Computed values

According to r2SCAN+rVV10, the etch step (*NH)(*O)2SiF + HF(g) + NH3(g) → (*NH)(*O)SiF2 + *OH + NH3(g) (HF breaking the Si-O back bond, with NH3 as the proton's relay; NH in place of one of the site's O neighbours) on α-cristobalite SiO$_2$(101) at a single-silanol coverage of 4.9 groups/nm² (A$_{cell}$ = 1.63 nm²) (remark: not checked against measurements; a lower adsorbed state, with the proton already passed, may exist) has an energy change on co-adsorbing the two unreacted molecules (negative means bound) of -1.54 eV.